{"compound": "amorphous InGaZnO4", "system": "O atom (bonded to 2 Ga and 2 Zn at 1.86 to 2.15 Å), defect-free, quenched sample 1", "method": "DFT (r2SCAN)", "remark": "such values missed their lab check; a learned potential made the glass", "¹⁷O quadrupole coupling C_Q (eQV_zz/h) [MHz]": -3.17, "EFG tensor asymmetry": 0.67}